First-principles data

formula & symmetry & theory & result \\
\hline
Ta$_4$SrO$_{11}$ & P6$_3$22, No. 182 & r²SCAN & strontium electric field gradient (V$_{zz}$) -1.09 ×10²¹ V/m²; (V$_{xx}$ − V$_{yy}$)/V$_{zz}$ at the Sr site 0.00; magnitude of e²qQ/h at the Sr site 8.04 MHz; max. NQR freq. (Sr) 1.34 MHz \\
Sn$_2$Pd$_3$Ni & Ibam, No. 72 & r²SCAN & nickel electric field gradient (V$_{zz}$) 2.41 ×10²¹ V/m²; (V$_{xx}$ − V$_{yy}$)/V$_{zz}$ at the Ni site 0.81; magnitude of e²qQ/h at the Ni site 9.43 MHz; max. NQR freq. (Ni) 5.20 MHz; tin electric field gradient (V$_{zz}$) -7.56 ×10²¹ V/m²; (V$_{xx}$ − V$_{yy}$)/V$_{zz}$ at the Sn site 0.11 \\
La$_3$P & Pnma, No. 62 & r²SCAN+rVV10 & phosphorus electric field gradient (V$_{zz}$) -1.12 ×10²¹ V/m²; (V$_{xx}$ − V$_{yy}$)/V$_{zz}$ at the P site 0.35 \\
Cr$_3$Zn$_3$O$_8$ & R-3m, No. 166 & r²SCAN+U & chromium electric field gradient (V$_{zz}$) 1.75 ×10²¹ V/m²; (V$_{xx}$ − V$_{yy}$)/V$_{zz}$ at the Cr site 0.99; magnitude of e²qQ/h at the Cr site 6.34 MHz; max. NQR freq. (Cr) 3.65 MHz \\
K2ReBr4F2 & C2/m & r²SCAN+rVV10 & potassium electric field gradient (V$_{zz}$) -1.24 ×10²¹ V/m²; (V$_{xx}$ − V$_{yy}$)/V$_{zz}$ at the K site 0.50; magnitude of e²qQ/h at the K site 1.80 MHz; max. NQR freq. (K) 0.937 MHz; rhenium electric field gradient (V$_{zz}$) -23.5 ×10²¹ V/m²; (V$_{xx}$ − V$_{yy}$)/V$_{zz}$ at the Re site 0.00 \\
Sr5Pd2Ag & I4/mcm & r²SCAN & palladium electric field gradient (V$_{zz}$) -6.65 ×10²¹ V/m²; (V$_{xx}$ − V$_{yy}$)/V$_{zz}$ at the Pd site 0.23; magnitude of e²qQ/h at the Pd site 106 MHz; max. NQR freq. (Pd) 31.5 MHz; silver electric field gradient (V$_{zz}$) -5.36 ×10²¹ V/m²; (V$_{xx}$ − V$_{yy}$)/V$_{zz}$ at the Ag site 0.00 \\
PuKCsBr$_6$ & Cc, No. 9 & r²SCAN+U & cesium electric field gradient (V$_{zz}$) 1.30 ×10²¹ V/m²; (V$_{xx}$ − V$_{yy}$)/V$_{zz}$ at the Cs site 0.49; magnitude of e²qQ/h at the Cs site 0.108 MHz; max. NQR freq. (Cs) 0.023 MHz; potassium electric field gradient (V$_{zz}$) 0.31 ×10²¹ V/m²; (V$_{xx}$ − V$_{yy}$)/V$_{zz}$ at the K site 0.52 \\
NbRuB & P-62m & r²SCAN & niobium electric field gradient (V$_{zz}$) 2.74 ×10²¹ V/m²; (V$_{xx}$ − V$_{yy}$)/V$_{zz}$ at the Nb site 0.15; magnitude of e²qQ/h at the Nb site 21.2 MHz; max. NQR freq. (Nb) 3.53 MHz; ruthenium electric field gradient (V$_{zz}$) 6.68 ×10²¹ V/m²; (V$_{xx}$ − V$_{yy}$)/V$_{zz}$ at the Ru site 0.55 \\